Computed values

## MgPbO3 in R3c, (11-20) surface, 5.4 Å film
DFT-PBEsol results
theoretical smallest direct gap: 0.909 eV

## Nb2VSi6 in C222
PET-OMat-S (machine-learned potential) results
volume: 14 Å³/atom

## ordered Ge1.5Si1.5N4 in Imm2, neutral missing Si atom (v_{Si}) (6-fold site), 28-atom supercell
DFT-PBE results
mean outward shift of the defect site's first shell of neighbours: 0.392 Å
largest shift of a host atom: 0.668 Å

## (11-20) ordered In0.4Ga0.6P surface in R3m, thickness t = 7.9 Å
DFT-PBEsol results
mean distance to the nearest neighbour: 2.387 Å
distance between the film's outermost nuclei: 6.880 Å
shortest distance between two atoms: 2.317 Å

## ordered HfS0.5SeTe0.5 in P3m1, As-on-Te substitution (As_{Te}), 1 out of 4
PBE+D3(BJ) results
density of states within about 0.4 eV of the Fermi level: 0.535 states/eV per atom

## ordered Hf0.5Zr0.5O2 in P-4m2, Ta-on-Hf substitution (Ta_{Hf}), 1 out of 4
DFT-PBEsol results
remark: doubtful
substitution energy: 3.7 eV

## SnSi7 in P3m1, neutral Si vacancy (site 6 of 7), 32-atom cell
GFN1-xTB (tight binding) results
density of states within about 0.4 eV of the Fermi level: 0.256 states/eV per atom

## (100) NiCuAl surface in I4mm, thickness t = 5.8 Å
PET-OMat-S (machine-learned potential) results
surface energy: 1.9 J/m2

## Al3AsSb2 in P-4m2, neutral missing Sb atom (v_{Sb}) (site 3 of 3), 24-atom supercell
DFT-PBE results
mean outward shift of the defect site's first shell of neighbours: -0.246 Å
largest shift of a host atom: 1.162 Å

## TiMoAl4 in Amm2, Ga-on-Al substitution (Ga_{Al}) (site 3 of 4), 1 out of 24
DFT (r2SCAN) results
density of states within about 0.4 eV of the Fermi level: 0.567 states/eV per atom

## Ba2TaZrO6 in P4/mmm, neutral missing Ba atom (v_{Ba}), 30-atom supercell
DFT (LDA) results
density of states within about 0.4 eV of the Fermi level: 0.095 states/eV per atom

## cuprostibite (dicopper antimonide), Ge-on-Sb substitution (Ge_{Sb}), 1 out of 8
AM05 results
remark: doubtful: it includes the strain energy of another functional's geometry
substitution energy: 0.2 eV

## Si2CGe in P-4m2, (100) surface, 8.7 Å film
DFT-PBEsol results
density of states within about 0.2 eV of the Fermi level: 0.202 states/eV per atom

## SbGaSe2Te in R3m
PBEsol+D3(BJ) results
density of states within about 0.2 eV of the Fermi level: 0.164 states/eV per atom

## W3GeSi5 in Fmm2, (100) surface, 9.1 Å film
DFT-PBEsol results
density of states within about 0.2 eV of the Fermi level: 0.541 states/eV per atom

## CuSn4 in Ccce, (110) surface, 5.6 Å film
DFT (r2SCAN) results
remark: doubtful: it includes the strain energy of another functional's geometry
surface energy: 0.3 J/m2

## (010) TiSiN2O surface in Cc, thickness t = 11.6 Å
DFT (r2SCAN) results
ionization energy: 5.4 eV

## MnB2VO6 in R-3, In-on-vanadium substitution (In_{V}), 1 out of 4
DFT (r2SCAN) results
density of states within about 0.4 eV of the Fermi level: 0.253 states/eV per atom
spin polarisation near the Fermi level: 100 %
net spin moment of the cell: 22 μB
largest spin moment on one atom: 3.872 μB

## ScGa2Al3N6 in Cm, neutral missing N atom (v_{N}) (site 3 of 6), 36-atom supercell
r2SCAN+rVV10 results
net spin moment of the cell: 1 μB
largest spin moment on one atom: 0.136 μB

## Ga2SeS in P3m1, neutral Se vacancy (site 1 of 2), 32-atom cell
HSE06@PBE results
theoretical widest gap near the Fermi level: 0.868 eV
theoretical gap between filled and empty levels: 0.868 eV

## ordered Sn0.25Ge0.125Si0.625 in Pm
MACE-MPA-0 (machine-learned potential) results
volume: 24 Å³/atom

## ordered Hf0.4Zr0.2Ti0.4N in C2/m, neutral missing N atom (v_{N}) (next to 3 Hf, 2 Ti and 1 Zr), 30-atom simulation cell, with respect to the elemental phases
r2SCAN+SOC results
remark: doubtful: it includes the strain energy of another functional's geometry
formation energy: 3.5 eV

## IrPtSi2 in Cm, neutral missing Pt atom (v_{Pt}) (site 3 of 3), 32-atom supercell
DFT-PBEsol results
density of states within about 0.4 eV of the Fermi level: 0.173 states/eV per atom

## ordered Sn0.375Si0.125Ge0.5 in P-43m, P-on-Ge substitution (P_{Ge}), 12.5% P doping
DFT-PBE results
density of states within about 0.4 eV of the Fermi level: 0.176 states/eV per atom